Calculated properties

initially bare β-Si3N4(10-10), after adsorbing 1.5 HBr per nm² (1.32 nm² cell) was studied in r2SCAN+rVV10 (remark: a rebuilt layer, which a real surface needn't reach; from a provisional projection), where its initial mean ICOHP of intact Si–N backbonds, surface Si later bonded to 1 added Br equals -9.75 eV and its mean ICOHP of the intact Si–N back bonds after modification, for surface Si bonded to 1 added Br equals -8.05 eV. Within GGA-PBEsol, diffusion of the pair of substitutional Co and a vacancy on Ni sites along the Σ5 (310)[001] symmetric tilt grain boundary in CsCl-type NiAl (remark: not checked against measurements) is found to have a segregation energy relative to the same defect in bulk NiAl (negative = favourable) of 0.03 eV.